Computed values

NpSO₅, nanosheet / DFT (PBEsol) / magnetic moment per atom 0.14 Bohr magnetons per atom
Zn₂Co₃B₂ (Cmmm), spins ferromagnetic / optB88-vdW / magnetic moment per atom 0.14 Bohr magnetons per atom
VZn₂Se₄ (I4̄), +2.4% biaxial strain in the (001) plane / DFT (PBEsol) / magnetic moment per atom 0.14 Bohr magnetons per atom
Mn4SSe3 (Amm2) / HSE06 hybrid DFT (remark: not the ground state) / magnetic moment per atom 2.50 Bohr magnetons per atom
Sn₃NiEu (I4mm) / r2SCAN meta-GGA / magnetic moment per atom 1.38 Bohr magnetons per atom
FeNi7B4 (Cmm2), +4.5% shear strain between [001] and [010] / HSE06 hybrid DFT / magnetic moment per atom 0.40 Bohr magnetons per atom
Au₅PtRhFe (Pmm2) / r2SCAN meta-GGA / magnetic moment per atom 0.56 Bohr magnetons per atom
Pt₂UP₂ (P4/nmm) / DFT-LDA / magnetic moment per atom 0.48 Bohr magnetons per atom
Rh₂MnZr (P4/mmm) / MS-B86bl / magnetic moment per atom 0.00 Bohr magnetons per atom
TlOsBr₆ (R3̄m) / DFT-LDA / magnetic moment per atom 0.00 Bohr magnetons per atom
V₂HfSe₆ (C2/m) / DFT-LDA / magnetic moment per atom 0.22 Bohr magnetons per atom
ZnCoIrTa (F4̄3m) / PBEsol+SOC / magnetic moment per atom 0.24 Bohr magnetons per atom
La2Fe2O3S2 (I4/mmm), -1.2% uniaxial strain along [110] / r2SCAN meta-GGA / magnetic moment per atom 0.89 Bohr magnetons per atom
iron antimonate (I4₁md), spins alternating (001) planes / HSE06 hybrid DFT / magnetic moment per atom 0.00 Bohr magnetons per atom
NiPtFe₃Mn (Pmm2), at 2.5 GPa / HSE06 hybrid DFT / magnetic moment per atom 2.41 Bohr magnetons per atom
IrBaSiO₆ (P312), on the lattice of BaIrGeO6 / revTPSS / magnetic moment per atom 0.27 Bohr magnetons per atom
Ru₄MnGe₃ (I4/mmm) / optB88-vdW / magnetic moment per atom 0.00 Bohr magnetons per atom
Sr3TiFe2O9 (P4/mmm) / r2SCAN meta-GGA / magnetic moment per atom 0.53 Bohr magnetons per atom
Co2PtNi (Amm2), -4.5% biaxial strain in the (100) plane, other dimensions held / SOGGA / magnetic moment per atom 1.11 Bohr magnetons per atom
ordered La₃MnIn₀.₅Ga₀.₅S₇ (P3), spins alternating (0001) planes / HSE06 hybrid DFT / magnetic moment per atom 0.00 Bohr magnetons per atom
InPt₆Co (P4/mmm), +1% biaxial strain in the (001) plane / r2SCAN meta-GGA (remark: not the ground state) / magnetic moment per atom 0.43 Bohr magnetons per atom
Mn₃STe₂ (P3m1), on the lattice of Zn3STe2 / HSE06 hybrid DFT / magnetic moment per atom 2.50 Bohr magnetons per atom
SnAuCo₂ (P4/mmm), -2% biaxial strain in the (100) plane / DFT (PBEsol) / magnetic moment per atom 0.30 Bohr magnetons per atom
RuLaSrBaO₆ (F4̄3m) / DFT (PBEsol) (remark: not the ground state) / magnetic moment per atom 0.30 Bohr magnetons per atom